Calculated properties

[LDA] CoNi4Zn4Ge2 [Immm]: K_0 = 177 GPa
[a search for surface states (r2SCAN)] Sr2Al(PO4)(OH)4 [I-4]: theoretical total extent of surface states into the band gap = 0.88 eV, theoretical band gap narrowing due to occupied surface states = 0.59 eV, theoretical extension of empty surface states into the gap from the conduction band edge = 0.29 eV
[r2SCAN] B2 zirconium cobalt [Pm-3m], (210) face: electron work function = 3.92 eV
[r2SCAN+rVV10] Cu3Au-type MgPt3, (221) face: surface energy σ = 2.14 J m-2